Simulation summary

With BEEF-vdW, we obtain for Sc2HfTe4 (Cmmm) ((001) biaxial strain, ε = +1%) a DOS within ~0.2 eV of EF of 0.663 states/eV per atom, an E(ε) − E(0) of 1.657 meV atom⁻¹ and a mean in-plane stress (negative in compression) of 0.930 GPa.

Calculations on Sc4Au3In (R-3m) ((10-10) biaxial strain, ε = +2%) with hybrid DFT (HSE06) yield a DOS within ~0.2 eV of EF of 0.514 states/eV per atom, an E(ε) − E(0) of 7.879 meV atom⁻¹ and a mean in-plane stress (negative in compression) of 3.075 GPa.

With r²SCAN-L, we obtain for Pd3TeS3Se2 (Cm) (on the lattice of Pt3TeS3Se2) a DOS within ~0.2 eV of EF of 0.381 states/eV per atom.

Calculations on CaLa2Ga3 (P4/mmm) (uniaxial strain ∥ [001]: +2.4%, transverse dimensions constant) with DFT (LDA) yield a DOS within ~0.2 eV of EF of 0.819 states/eV per atom.

Calculations on HfTa2VC2 (Pm) with hybrid DFT (HSE06) yield a DOS within ~0.2 eV of EF of 0.425 states/eV per atom.

Calculations on Pd5SnAs (P4/mmm) with DFT (r2SCAN) yield a DOS within ~0.2 eV of EF of 0.483 states/eV per atom.

Calculations on Sb3Al2N5 (I-4m2) (fixed In3Al2N5 cell) with DFT (LDA) yield a DOS within ~0.2 eV of EF of 0.345 states/eV per atom.

Calculations on Mg4CuSi (I422) with N12 yield a DOS within ~0.2 eV of EF of 0.349 states/eV per atom.

Calculations on PdSn2 (Pnnm) with DFT (r2SCAN) yield a DOS within ~0.2 eV of EF of 0.373 states/eV per atom, a Drude plasma energy ħω_p averaged over directions of 5.845 eV and a mean ρ0 × λ over crystal directions of 13.14 10⁻¹⁶ Ω m².

Calculations on BaPtAl6 (P4/mmm) with SOGGA yield a DOS within ~0.2 eV of EF of 0.302 states/eV per atom.

Calculations on TaNi2Ga (Fm-3m) with DFT (LDA) yield a DOS within ~0.2 eV of EF of 0.529 states/eV per atom and an average Fermi velocity of 3.784 10⁵ m/s.

With optB86b-vdW, we obtain for Ag3Sc2Au2Zn (P-4m2) a DOS within ~0.2 eV of EF of 0.477 states/eV per atom.